First-principles data

- tetragonal NaIrBi in I4/mmm: r²SCAN+rVV10 compression modulus 50 GPa